* Ta7Mo5 (P4/mmm), (110) surface: r2SCAN work function Φ 4.70 eV